According to r2SCAN-L, BaPtF4 in I4/mcm (element: F) has an average nuclear shielding constant of fluorine-19 of 533 ppm and a site-to-site variation in ¹⁹F isotropic magnetic shielding of 0 ppm.